Calculations on the aqueous cleavage of the Sn-O bond of Sn(OH)3-OSn(OH)2CH3 (a cluster model of a tin-oxo resist) by HF with H3O⁺ (via initial addition of the incoming ligand to the metal, 1 M etchant as a preformed complex, 3 added explicit waters) with ωB97M-V/SMD//B3LYP-D4 (remark: this method missed its lab check; the metal has fewer neighbors than in many solids, so may react far more easily than its film; the metal may hold too few waters; ωB97M-V's barriers on metals are below measured ones; forms with a further bridge, which can be much lower, were left out) yield a per-bond log10 TST rate (rate in s⁻¹) for 1 M preassociated etchant at T = 25 °C of 4.3.
Calculations on the rupture of the Si–N linkage of Si(NH2)F2-N(SiH3)2, a molecular model of silicon nitride, by HF together with H3PO4 in aqueous medium (reactants plus 3 explicit H2O, preformed etchant complex conc. 1 M, associative mechanism) with PBE0-D3(BJ)/SMD//B3LYP-D4 (remark: this method missed its lab check; the change with temperature is unreliable; another of the molecules may react from a side branch more easily; rough, as its top isn't a saddle; ωB97M-V's Si-N barriers are far below those from measured etch rates) yield a per-bond log10 TST rate (rate in s⁻¹) for 1 M preassociated etchant at T = 80 °C of 8.3 and a per-bond log10 TST rate (rate in s⁻¹) for 1 M preassociated etchant at T = 160 °C of 7.3.
With PBE0-D3(BJ)/SMD//B3LYP-D4, we obtain for the Si–N bond-breaking reaction between H3PO4 and Si(OH)3-NH2 (silicon nitride in the cluster approximation) under aqueous conditions (6 extra explicit H2O, [etchant] = 1 M, associative pathway) (remark: this method missed its lab check; the change with temperature is unreliable; ωB97M-V's Si-N barriers are far below those from measured etch rates) a log10 of the pseudo-first-order Eyring rate constant per bond in s⁻¹ at 80 °C and 1 mol/L etchant of 8.7 and a log10 of the pseudo-first-order Eyring rate constant per bond in s⁻¹ at 160 °C and 1 mol/L etchant of 9.2.
Calculations on the aqueous cleavage of the Sc-N bond of ScF2(H2O)-NHSc(OH)2(H2O) (a cluster model of ScN) by water (3 further explicit waters, in pure water, hydrolysis) with LC-ωPBE-D3(BJ)/SMD//B3LYP-D4 (remark: this method missed its lab check; the change with temperature is unreliable; the metal has fewer neighbors than in many solids, so may react far more easily than its film; the metal may hold too few waters; ωB97M-V's barriers on metals are below measured ones; forms with a further bridge, which can be much lower, were left out) yield a decadic logarithm of the Eyring–Polanyi rate per bond in s⁻¹ at 80 °C in neat water of 6.2 and a decadic logarithm of the Eyring–Polanyi rate per bond in s⁻¹ at 160 °C in neat water of 7.5.
With r²SCAN-D4/SMD//B3LYP-D4, we obtain for the breaking of the Sn-O bond in a cluster model of SnO2, SnF3-OSn(OH)3, on reaction with HF in the aqueous phase (3 extra explicit H2O, [etchant] = 1 M, incoming ligand coordinates to the metal first) (remark: this method missed its lab check; the change with temperature is unreliable; the metal has fewer neighbors than in many solids, so may react far more easily than its film; the metal may hold too few waters; ωB97M-V's barriers on metals are below measured ones; forms with a further bridge, which can be much lower, were left out) a log10 of the pseudo-first-order Eyring rate constant per bond in s⁻¹ at 80 °C and 1 mol/L etchant of 2.4.
With r²SCAN-D4/SMD//B3LYP-D4, we obtain for the aqueous cleavage of the In-O bond of InCl2(H2O)-OIn(OH)2(H2O) (a cluster model of In2O3) by HF with H3O⁺ (3 further explicit waters, etchant at 1 mol/L, its parts already together, a path on which the metal first binds the new group) (remark: this method missed its lab check; the change with temperature is unreliable; the metal has fewer neighbors than in many solids, so may react far more easily than its film; the metal may hold too few waters; ωB97M-V's barriers on metals are below measured ones; forms with a further bridge, which can be much lower, were left out) a per-bond log10 TST rate (rate in s⁻¹) for 1 M preassociated etchant at T = 80 °C of 6.7.
Calculations on Si–Ge oxidation by HO2⁻(aq) in SiGe modeled as the Si(GeH3)(OH)2-GeH3 cluster (microsolvated with 1 extra H2O, 1 mol·L⁻¹ etchant, oxidation in several steps) with r²SCAN-D4/SMD//B3LYP-D4 (remark: this method missed its lab check; the change with temperature is unreliable; with so few waters the barrier may be far off; ωB97M-V's barriers for Ge and SiGe are far above those from measured etch rates) yield a log10 of the pseudo-first-order Eyring rate constant per bond in s⁻¹ at 80 °C and 1 mol/L etchant of 8.2.
Calculations on Si–N bond cleavage by aqueous HF2⁻ in the silicon nitride cluster model Si(NH2)3-NH2 (1 extra explicit H2O, 1 M etchant, associative mechanism) with PBE0-D3(BJ)/SMD//B3LYP-D4 (remark: this method missed its lab check; the change with temperature is unreliable; with so few waters the barrier may be far off; ωB97M-V's Si-N barriers are far below those from measured etch rates) yield a log10 of the pseudo-first-order Eyring rate constant per bond in s⁻¹ at 80 °C and 1 mol/L etchant of 2.4.